First-principles data

C4N5S3 [P-1], under 1.5 GPa pressure; LDA; theoretical VBM–CBM gap 0.00 eV